ErPd2Si2(100) surface (I4/mmm, no. 139), 4.1 Å slab by DFT (PBEsol) -> density of states within about 0.2 eV of the Fermi energy 1.928 states/eV per atom, spin polarisation in the vicinity of the Fermi level -61.48 %, maximum spin magnetic moment on a single atom 2.444 Bohr magnetons